DFT results

With r2SCAN meta-GGA, we obtain for KCrSe2O8 in C2/m an E_f of -1.31 eV per atom. With r2SCAN meta-GGA, we obtain for AlLiB14 in Imma an E_f of -0.19 eV per atom. With r2SCAN meta-GGA, we obtain for SnAgSc in F-43m an E_f of -0.48 eV per atom. Calculations on Au4GaAl in P4/mmm with r2SCAN meta-GGA yield an E_f of -0.18 eV per atom. With r2SCAN meta-GGA, we obtain for SrPd4In8 in I4/mmm an E_f of -0.51 eV per atom. With r2SCAN meta-GGA, we obtain for Ga2CsP5O16 in Pc an E_f of -2.35 eV per atom. Calculations on GaMnCrV in F-43m with r2SCAN meta-GGA yield an E_f of -0.22 eV per atom. Calculations on Zr2URb2Se6 in C2/m with r2SCAN+rVV10 yield an E_f of -1.60 eV per atom.